formula; system; method; remark; result
(101) face of α-cristobalite (SiO₂) bearing 4.9 single silanols (≡Si–OH) per square nanometre; "reaction O-AlMeCl* + N2O → O-AlCl(OMe)* + N2 (oxidant's insertion; following O-H* + AlMe2Cl → O-AlMeCl* + CH4; the grafted Al is bonded to one O and one OH of the surface), periodic cell with a 1.63 nm² cross section"; HSE06-D3(BJ)//r²SCAN+rVV10; -; post-reaction slab LUMO (vs. vacuum, any volatile product removed) -1.52 eV
2×1-reconstructed Si(100) surface with each dimer atom capped by a single hydrogen atom; reaction Si-H* + Si(OEt)4 → Si-OEt* + SiH(OEt)3 (ligand's swap with surface hydrogen), periodic cell with a 1.18 nm² cross section; r²SCAN+rVV10; its k-points omit Γ, so the gap may be too wide; post-reaction slab LUMO (vs. vacuum, any volatile product removed) -3.33 eV
hydroxylated α-Al₂O₃(0001) surface bearing 15.3 bridging OH per nm²; "reaction O-SiH2(NEt2)* + H2O → O-SiH2(OH)* + HNEt2 (co-reactant's ligand exchange; following O-H* + SiH2(NEt2)2 → O-SiH2(NEt2)* + HNEt2; the grafted Si is bonded to one O of the surface), periodic cell with a 1.37 nm² cross section"; HSE06-D3(BJ)//r²SCAN+rVV10; -; post-reaction slab LUMO (vs. vacuum, any volatile product removed) -0.90 eV
(101̄0) surface of β-Si₃N₄ terminated by NH₂ (4.5 nm⁻²) and NH (4.5 nm⁻²); "etch step (*N)SiF3 + H2O(g) → *NH + SiF3(OH)(g) (H2O breaking the last Si-N back bond; once the site has reacted with 2 HF; the site also has a dative bond to *NH2), periodic slab with a lateral area of 1.32 nm²"; HSE06-D3(BJ)//r²SCAN+rVV10; -; E_LUMO of the reacted slab (E_vac = 0, any gas product removed) -0.87 eV